{"compound": "amorphous InGaZnO4 cooled from the melt at 3 K/ps", "system": "Ga atom (bonded to 4 O at 1.79 to 1.88 Å), undefected host, quenched structure no. 8", "method": "HSE06 on r2SCAN geometries", "remark": "such values missed their lab check; a learned potential made the glass; the sign means little, as η is near 1", "⁷¹Ga quadrupole coupling constant (C_Q) [MHz]": -24.9}